UPdSn (P6₃/mmc), neutral vacant uranium site, 36 atoms per supercell, pure elements as reference; SOGGA11 (remark: doubtful: it includes the strain energy of another functional's geometry); defect formation energy 0.05 eV
Ge₃Si₇C₂ (P3m1), neutral vacant germanium site (next to 4 Si), 48 atoms per supercell, pure elements as reference; OFR2 (remark: doubtful: it includes the strain energy of another functional's geometry); defect formation energy 1.65 eV
Ta₈Nb (I4/mmm), neutral interstitial oxygen, supercell of 27 atoms, under niobium-rich conditions; DFT (r2SCAN); defect formation energy -4.22 eV
In₂PAs (P3m1), neutral vacant arsenic site (site 1 of 4), 48 atoms per supercell, pure elements as reference; DFT (PBEsol) (remark: doubtful); defect formation energy 2.27 eV
Ta₇Nb₉ (Pm3̄m), neutral vacant tantalum site (site 3 of 3), supercell of 32 atoms, under niobium-rich conditions; optB86b-vdW (remark: doubtful: it includes the strain energy of another functional's geometry); defect formation energy 2.63 eV
Ba₂SrPt₇B₂ (C2/m), neutral vacant barium site, 36 atoms per supercell, pure elements as reference; r2SCAN+rVV10 (remark: doubtful: it includes the strain energy of another functional's geometry); defect formation energy 2.48 eV
HfRhPtZn (I-4m2), neutral Zn vacancy, 32-atom cell, from the pure elements; DFT (PBEsol); defect formation energy 1.99 eV
In5P2As2Sb (Cm), neutral H interstitial, 30-atom cell, from the pure elements; DFT (LDA) (remark: doubtful: it includes the strain energy of another functional's geometry); defect formation energy 0.88 eV
Mn2Ni3Ge (R-3m), neutral Ni-on-Ge antisite, 24-atom cell, from the pure elements; hybrid DFT (HSE06) (remark: doubtful: it includes the strain energy of another functional's geometry); defect formation energy 1.25 eV
Sr₃Zn₁₁ (C2/m), neutral vacant zinc site (site 3 of 4), supercell of 28 atoms, under strontium-rich conditions; hybrid DFT (HSE06) (remark: doubtful: it includes the strain energy of another functional's geometry); defect formation energy 0.45 eV
Sr5Pd2Ag (Fmmm), neutral N interstitial, 32-atom cell, from the pure elements; DFT (LDA) (remark: doubtful: it includes the strain energy of another functional's geometry); defect formation energy -1.46 eV
Ti₂SbS (R3m), neutral antimony interstitial, 52 atoms per supercell, pure elements as reference; OFR2 (remark: doubtful: it includes the strain energy of another functional's geometry); defect formation energy 5.29 eV